DFT results

- the reaction RuO(cymene)* → Ru(cymene)* + O* on Ru(10-11), cymene: p-cymene: harmonic transition-state theory on RPBE//rev-vdW-DF2 log10 kb (s⁻¹ per site, unit coverages) at 300 °C 0.4
- dissociation of WO2* into WO* and O* on the Si-terminated (112) surface of tetragonal WSi2 precovered with 16.9 Si/nm², 1.24 nm² cell: harmonic transition-state theory on RPBE//rev-vdW-DF2 (remark: the surface itself rearranges; the layer rearranges into a lower form than its reference; the layer has a lower arrangement that the search missed) log10 kb (s⁻¹ per site, unit coverages) at 300 °C 2.7
- the reaction SiH3Cl* → SiH2Cl* + H* on Si-terminated IrSi(011) (axes b < a < c) precovered with 19.1 Ir per nm², 1.57 nm² cell: harmonic transition-state theory on r2SCAN+rVV10//rev-vdW-DF2 (remark: the same calculation in rev-vdW-DF2 missed its lab check on clean surfaces' barriers; an adsorbed state may be short-lived; the saddle is mainly another motion than the bond's breaking) log10 kb (s⁻¹ per site, unit coverages) at 300 °C -6.3
- Cl transfer to the surface, SiCl3OC(CH3)(CHC(CH3)(O))* → SiCl2OC(CH3)(CHC(CH3)(O))* + Cl*, on Co/Si-terminated CoSi2(110): harmonic transition-state theory on RPBE//rev-vdW-DF2 (remark: DFT didn't follow the whole path) log10 kb (s⁻¹ per site, unit coverages) at 300 °C 0.1, log10 of the reaction probability per gas-surface collision at 300 °C -15.8